ordered Ta0.5Nb0.5Se4 in P422, No. 89, (110) face, thickness t = 16.7 Å by r²SCAN+D3(BJ)-ATM => DOS at EF 0.295 states/eV per atom
α-zinc phosphide, C dopant on a P site (site 3 of 3), sublattice concentration 1/16 by DFT-PBEsol => calculated largest spacing between adjacent energy levels near the Fermi level 0.401 eV, calculated energy gap between occupied and unoccupied states 0.000 eV; vs measured: undoped Zn3P2 (P42/nmc): band gap = 1.5 eV
WTi3O8 in Cmmm, No. 65, neutral O vacancy defect (site 3 of 3), 24 atoms per supercell by DFT-PBEsol => mean radial displacement of the defect's first coordination shell (positive outward) -0.101 Å, largest displacement of a host atom 0.405 Å
Na2CdSnTe4 in I-42m, No. 121, (100) face, thickness t = 8.2 Å by HSE06@PBE => electron affinity 4.2 eV
HfZrSe2Te2 in P2/m, No. 10, free-standing 2D crystal, 2 ML by r²SCAN+D3(BJ) => density of states within about 0.2 eV of the Fermi energy 0.093 states/eV per atom
Hf3Sb in P63/mmc, No. 194, Bi dopant on a Sb site, sublattice concentration 1/6 by MACE-MPA-0 (machine-learned potential) => substitution energy 1.0 eV
KTiSe2 in R3m, No. 160, (11-20) face, thickness t = 5.6 Å by DFT (LDA) => work function φ 3.4 eV
rock-salt ScS in Fm-3m, (110) surface, 5.5 Å film by DFT-PBEsol => surface energy σ 1.1 J m-2
TiZr5N6 in P-6m2, No. 187 by DFT-PBEsol => density of states within about 0.4 eV of the Fermi energy 0.292 states/eV per atom
α-quartz germania in P3221, No. 154, N dopant on an O site, 16.7% N doping by HSE06@PBE (remark: doubtful) => calculated largest spacing between adjacent energy levels near the Fermi level 2.796 eV; vs measured: undoped GeO2 (hexagonal, quartz type, P3121): band gap = 6.6 eV
In2GaAlO6 in P-6m2, No. 187, neutral O vacancy defect (next to 1 Ga and 3 In), 30 atoms per supercell by DFT-PBEsol => mean radial displacement of the defect's first coordination shell (positive outward) -0.033 Å, largest displacement of a host atom 0.159 Å
ZrVSe2Te2 in Pm, No. 6 by DFT-r2SCAN => magnetic moment per atom 0.2 μ_B/atom
ordered Hf0.25Zr0.75 in P63/mmc, No. 194, (0001) face, thickness t = 5.1 Å by revPBE => work function φ 4.0 eV
Zr4N4Cl3Br, neutral Cl vacancy defect (site 1 of 2) in a sheet, 36 atoms per supercell by DFT-r2SCAN => electron affinity 4.5 eV
c-silicon, neutral single vacancy, 32-atom supercell, referenced to the pure elements by SCC-DFTB (tight binding) (remark: doubtful) => energy of formation 4.5 eV; vs measured: Si (Fd-3m): vacancy formation energy = 4 eV (high-purity bulk, sealed in hydrogen atmosphere)
Ge4Bi3SbTe10 in Pm, No. 6 by DFT-PBE => mean nearest-neighbour (NN) distance of antimony for a coordination number of 6 3.139 Å, mean nearest-neighbour (NN) distance of bismuth for a coordination number of 6 3.163 Å